| crystal | case | functional | remark | ε_HOMO relative to E_vac on the atom's side [eV] | lowest unoccupied eigenvalue aligned to the electrostatic vacuum potential on the atom's side [eV] |
|---|---|---|---|---|---|
| one Ir atom on free-standing monolayer h-BN with a Stone-Wales defect | where it lands from above, in a periodic sheet of 72 atoms | r2SCAN+rVV10 | the atom heals the defect | -4.93 | -3.76 |
| one Au atom on free-standing monolayer 1H-MoS2 with one S vacancy in the upper face, at 2% biaxial tension | where it lands from above, in a periodic sheet of 80 atoms | HSE06+rVV10 on r2SCAN+rVV10 geometries | - | -5.55 | -4.77 |
| one Mo atom on free-standing pristine monolayer h-BN, at 6% biaxial tension | where it lands, in a periodic sheet of 72 atoms | r2SCAN+rVV10 | - | -4.46 | -1.88 |
| one Mo atom on defect-free freestanding single-layer 1T-ZrS2 | landing site, 48 atoms in the sheet supercell | HSE06+rVV10 on r2SCAN+rVV10 geometries | - | -6.20 | -4.57 |
| isolated Zn atom on free-standing monolayer 1H-MoS2 with one Re-for-Mo substitution | landing site, 81 atoms in the sheet supercell | HSE06+rVV10 on r2SCAN+rVV10 geometries | the spin state depends on the k-mesh | -4.69 | -4.27 |
| one chromium atom on an unsupported 1H-MoSe2 monolayer with two neighbouring columns of selenium removed | landing site, 77 atoms in the sheet supercell | r2SCAN+rVV10 | - | -5.04 | -4.69 |
| one Ag atom on free-standing pristine monolayer 1H-WSe2, at 6% biaxial tension | where it lands, in a periodic sheet of 81 atoms | r2SCAN+rVV10 | the spin state depends on the k-mesh | -4.38 | -4.27 |
| isolated Fe atom on a suspended pristine InSe monolayer | landing site, 64 atoms in the sheet supercell | r2SCAN+rVV10 | the spin state depends on the k-mesh | -4.27 | -4.15 |
| one Sn atom on free-standing monolayer h-BN with a Stone-Wales defect | where it lands from above, in a periodic sheet of 72 atoms | r2SCAN+rVV10 | the atom heals the defect | -5.12 | -2.55 |
| Sr single atom on defective free-standing 1H-MoS2 monolayer with one missing Mo atom | landing site, 80 atoms in the sheet supercell | r2SCAN+rVV10 | - | -4.54 | -4.16 |
| one Ag atom on free-standing monolayer 1T-HfSe2 with two Se vacancies, one in each face and as close as they can be | where it lands, in a periodic sheet of 46 atoms | HSE06+rVV10 on r2SCAN+rVV10 geometries | the spin state depends on the k-mesh | -4.86 | -4.59 |
| Pd adatom on a free-standing 1T-HfS2 monolayer containing a single top-layer S vacancy | relaxed adsorption geometry, approach from above, periodic sheet of 47 atoms | HSE06+rVV10 on r2SCAN+rVV10 geometries | - | -6.62 | -4.78 |